compound & space group & case & theory & remark & result & lab value \\
\hline
PtCu2Al & Fm-3m & - & r2SCAN meta-GGA & doubtful: the cell is unstable against strain in DFT & elastic constant C11 166.2 GPa; elastic constant C12 189.4 GPa; elastic constant C44 94.70 GPa & - \\
TiWRuAl & F$\bar{4}$3m, #216 & - & PET-OMAD-S (machine-learned potential) & doubtful: the cell is unstable against strain in DFT & elastic constant C11 172.5 GPa; elastic constant C12 224.4 GPa; elastic constant C44 41.50 GPa & - \\
Mg$_{2}$Sb & Fm$\bar{3}$m, #225 & - & PET-MAD-S 1.6 (machine-learned potential) & - & elastic constant C11 42.93 GPa; elastic constant C12 39.33 GPa; elastic constant C44 -5.09 GPa & - \\
CaNiF$_{3}$ & Pm$\bar{3}$m, #221 & - & DFT (PBEsol) & doubtful: the cell is unstable against strain in DFT & elastic constant C11 112.5 GPa; elastic constant C12 68.69 GPa; elastic constant C44 -15.19 GPa & - \\
ScZnSb & F-43m & - & PET-OMat-S (machine-learned potential) & - & elastic constant C11 53.62 GPa; elastic constant C12 57.03 GPa; elastic constant C44 -13.88 GPa & - \\
AuPdIn & F$\bar{4}$3m, #216 & - & PET-MAD-S 1.6 (machine-learned potential) & - & elastic constant C11 97.65 GPa; elastic constant C12 110.5 GPa; elastic constant C44 -12.72 GPa & - \\
CuNi$_{2}$Si & Fm$\bar{3}$m, #225 & - & SevenNet-0 (machine-learned potential) & - & elastic constant C11 169.9 GPa; elastic constant C12 177.7 GPa; elastic constant C44 60.36 GPa & - \\
AuCuAl & F$\bar{4}$3m, #216 & - & SevenNet-0 (machine-learned potential) & - & elastic constant C11 107.2 GPa; elastic constant C12 120.3 GPa; elastic constant C44 -3.88 GPa & - \\
TiNbC & P3m1, #156 & - & r2SCAN meta-GGA & doubtful: the cell is unstable against strain in DFT & elastic constant C11 389.1 GPa; elastic constant C12 102.6 GPa; elastic constant C13 82.25 GPa; elastic constant C33 358.1 GPa; elastic constant C44 -95.21 GPa & - \\
graphite (C) & P63/mmc & -1.2% biaxial strain in the (0001) plane & rev-vdW-DF2 & - & elastic constant C11 1149 GPa; elastic constant C12 239.2 GPa; elastic constant C13 3.53 GPa; elastic constant C33 43.58 GPa; elastic constant C44 -2.61 GPa; energy relative to the unstrained cell 10.78 meV/atom & unstrained C (graphite, P63/mmc): C11 = 1060 GPa (velocity of sound), C12 = 180 GPa (300 K), C13 = 15 GPa (velocity of sound), C33 = 36.5 GPa (298 K, highly ordered pyrolytic graphite, in air), C44 = 3.84 GPa (from TA phonon dispersion slope, inelastic neutron scattering) \\
TiWRhCu & P4mm & - & PET-OMAD-S (machine-learned potential) & doubtful: the cell is unstable against strain in DFT & elastic constant C11 234.7 GPa; elastic constant C12 235.4 GPa; elastic constant C13 160.7 GPa; elastic constant C33 309.6 GPa; elastic constant C44 113.2 GPa & - \\
MgCu$_{2}$Ge & Fm$\bar{3}$m, #225 & - & DFT (PBEsol) & doubtful: the cell is unstable against strain in DFT & elastic constant C11 82.89 GPa; elastic constant C12 101.5 GPa; elastic constant C44 24.50 GPa & - \\
TiGa & Pm$\bar{3}$m, #221 & - & DFT (PBEsol) & doubtful: the cell is unstable against strain in DFT & elastic constant C11 30.55 GPa; elastic constant C12 167.2 GPa; elastic constant C44 37.79 GPa & - \\
W & P6/mmm & - & r2SCAN meta-GGA & doubtful: the cell is unstable against strain in DFT & elastic constant C11 321.1 GPa; elastic constant C12 400.7 GPa; elastic constant C13 117.8 GPa; elastic constant C33 704.6 GPa; elastic constant C44 -104.0 GPa & - \\
V$_{2}$TlS$_{2}$ & I4/mmm, #139 & - & PET-OMAD-S (machine-learned potential) & doubtful: the cell is unstable against strain in DFT & elastic constant C11 59.52 GPa; elastic constant C12 121.2 GPa; elastic constant C13 34.79 GPa; elastic constant C33 45.37 GPa; elastic constant C44 21.07 GPa & - \\
NaZnN & F$\bar{4}$3m, #216 & - & MACE-MPA-0 (machine-learned potential) & doubtful: the cell is unstable against strain in DFT & elastic constant C11 214.2 GPa; elastic constant C12 24.57 GPa; elastic constant C44 -103.2 GPa & - \\
Cs2GeH6 & Fm-3m & - & PET-MAD-S 1.6+D3(BJ) (machine-learned potential) & - & elastic constant C11 19.84 GPa; elastic constant C12 14.50 GPa; elastic constant C44 -0.27 GPa & - \\
CaSn2Sb2 & P-3m1 & - & PET-OMAD-S (machine-learned potential) & - & elastic constant C11 48.16 GPa; elastic constant C12 55.64 GPa; elastic constant C13 26.23 GPa; elastic constant C33 58.88 GPa; elastic constant C44 13.31 GPa & - \\
TlScSe$_{2}$ & I4/mcm, #140 & - & DFT (PBEsol) & doubtful: the cell is unstable against strain in DFT & elastic constant C11 43.64 GPa; elastic constant C12 13.25 GPa; elastic constant C13 18.02 GPa; elastic constant C33 89.69 GPa; elastic constant C44 -30.65 GPa & - \\
PbZnSe2 & P-4m2 & - & DFT-LDA & doubtful: the cell is unstable against strain in DFT & elastic constant C11 64.18 GPa; elastic constant C12 31.09 GPa; elastic constant C13 48.03 GPa; elastic constant C33 82.35 GPa; elastic constant C44 -44.75 GPa & - \\
InMgBi & P4/nmm, #129 & - & SevenNet-0 (machine-learned potential) & - & elastic constant C11 26.09 GPa; elastic constant C12 21.42 GPa; elastic constant C13 18.03 GPa; elastic constant C33 26.07 GPa; elastic constant C44 0.09 GPa & - \\
LaZn & Pm$\bar{3}$m, #221 & on the lattice of YZn & PET-OMAD-S (machine-learned potential) & - & elastic constant C11 71.68 GPa; elastic constant C12 94.93 GPa; elastic constant C44 45.45 GPa & - \\
Ta & Im-3m & - & DFT (PBE) & - & elastic constant C11 271.8 GPa; elastic constant C12 167.9 GPa; elastic constant C44 79.58 GPa; Poisson's ratio (Hill average) 0.351; longitudinal speed of sound in a polycrystal 4.213 km/s; transverse speed of sound in a polycrystal 2.019 km/s & C11 = 267 GPa (single crystal, 300 K), C12 = 156 GPa (single crystal, 298 K), C44 = 82.5 GPa (single crystal, 293 K, adiabatic), Poisson's ratio = 0.35 (annealed), longitudinal speed of sound = 4159 m/s (293 K), transverse speed of sound = 2.07 km/s (ultrasonic) \\
Au2AgSn & P-6m2 & - & PET-OMat-S (machine-learned potential) & - & elastic constant C11 73.23 GPa; elastic constant C12 73.29 GPa; elastic constant C13 65.51 GPa; elastic constant C33 137.3 GPa; elastic constant C44 22.40 GPa & - \\